Simulation summary

formula & space group & system & theory & volume [Å³ per atom] \\
\hline
B2 TiAl & Pm-3m & - & r2SCAN-L & 15.8 \\
tetragonal PrSCl & P4/nmm, No. 129 & - & r2SCAN meta-GGA & 22.8 \\
CuHg2AlTe4 & Pmn21 & -3% uniaxial strain along [100] & PET-OMAD-S+D3(BJ) (machine-learned potential) & 29.1 \\
tetragonal TaYGe & P4/nmm, No. 129 & - & HSE06 hybrid DFT & 21.1 \\
tetragonal InPd$_{6}$V & P4/mmm, No. 123 & - & HSE06 hybrid DFT & 15.3 \\
tetragonal In$_{2}$ZnTa & P4/mmm, No. 123 & - & BEEF-vdW & 19.6 \\
Hf2Ir3Ni3 & Pmmm & +0.75% biaxial strain in the (010) plane & MACE-MPA-0 (machine-learned potential) & 14.6 \\
Ca2CoNi3 & C2/m & - & DFT (PBEsol) & 14.7 \\
tetragonal Ga$_{3}$PtIr$_{2}$ & P4/mmm, No. 123 & - & r2SCAN meta-GGA & 14.2 \\
orthorhombic Ag$_{3}$RbF$_{6}$ & Cmmm, No. 65 & - & DFT (PBEsol) & 16.8 \\
rhombohedral SbGaSe$_{2}$Te & R3m, No. 160 & under 8 GPa pressure & r2SCAN+D3(BJ) & 22.5 \\
orthorhombic Sn$_{2}$PdCa & Cmcm, No. 63 & - & DFT (PBEsol) & 24.2 \\